Formula	Space group	Functional	Result
trigonal PoSn	P-3m1	HSE06 with spin-orbit coupling	band gap by HSE06 with spin-orbit coupling 0.14 eV; inversion energy by HSE06 (negative if inverted) -0.38 eV; topological band gap by HSE06 0.14 eV
KAuPo	P4/nmm	HSE06 with spin-orbit coupling	band gap by HSE06 with spin-orbit coupling 0.00 eV; inversion energy by HSE06 (negative if inverted) -0.44 eV; topological band gap by HSE06 0.00 eV
orthorhombic thorium diarsenide (ThAs2)	Pnma	HSE06 with spin-orbit coupling	band gap by HSE06 with spin-orbit coupling 0.00 eV; inversion energy by HSE06 (negative if inverted) 0.25 eV; topological band gap by HSE06 0.00 eV
trigonal Bi2Cd2Sr	P-3m1	HSE06 with spin-orbit coupling	band gap by HSE06 with spin-orbit coupling 0.00 eV; inversion energy by HSE06 (negative if inverted) -0.81 eV; topological band gap by HSE06 0.00 eV
cubic barium tellurite (BaTeO3)	Pm-3m	HSE06 with spin-orbit coupling	band gap by HSE06 with spin-orbit coupling 0.35 eV; inversion energy by HSE06 (negative if inverted) -2.62 eV; topological band gap by HSE06 0.35 eV
monoclinic Mo2S6SbTa	C2/m	HSE06 with spin-orbit coupling	band gap by HSE06 with spin-orbit coupling 0.25 eV; topological band gap by HSE06 0.25 eV
tetragonal At6K2Pt	I4/mmm	HSE06 with spin-orbit coupling	band gap by HSE06 with spin-orbit coupling 0.00 eV; inversion energy by HSE06 (negative if inverted) -0.14 eV; topological band gap by HSE06 0.00 eV
tetragonal I9Rb2Sn3Tl	P4/mmm	HSE06 with spin-orbit coupling	band gap by HSE06 with spin-orbit coupling 0.06 eV; inversion energy by HSE06 (negative if inverted) 0.06 eV; topological band gap by HSE06 0.00 eV
Mg3SnO	Pm-3m	HSE06 with spin-orbit coupling	band gap by HSE06 with spin-orbit coupling 0.00 eV; inversion energy by HSE06 (negative if inverted) -0.79 eV
orthorhombic AgCaSb	Pnma	HSE06 with spin-orbit coupling	band gap by HSE06 with spin-orbit coupling 0.31 eV; inversion energy by HSE06 (negative if inverted) 0.87 eV; topological band gap by HSE06 0.00 eV
hexagonal AgBiCa	P-62m	HSE06 with spin-orbit coupling	band gap by HSE06 with spin-orbit coupling 0.08 eV
rhombohedral BiI2Mg	R-3m	HSE06 with spin-orbit coupling	band gap by HSE06 with spin-orbit coupling 0.59 eV; topological band gap by HSE06 0.59 eV
cubic cesium iodate (CsIO3)	Pm-3m	HSE06 with spin-orbit coupling	band gap by HSE06 with spin-orbit coupling 0.00 eV; inversion energy by HSE06 (negative if inverted) -3.63 eV; topological band gap by HSE06 0.00 eV
trigonal As2BaPb2	P-3m1	HSE06 with spin-orbit coupling	band gap by HSE06 with spin-orbit coupling 0.00 eV; inversion energy by HSE06 (negative if inverted) 0.01 eV; topological band gap by HSE06 0.00 eV
cubic Li2SbTl	Fm-3m	HSE06 with spin-orbit coupling	band gap by HSE06 with spin-orbit coupling 0.20 eV; inversion energy by HSE06 (negative if inverted) -0.20 eV; topological band gap by HSE06 0.20 eV
orthorhombic AsAuTl2	Cmcm	HSE06 with spin-orbit coupling	band gap by HSE06 with spin-orbit coupling 0.00 eV; inversion energy by HSE06 (negative if inverted) -0.66 eV; topological band gap by HSE06 0.00 eV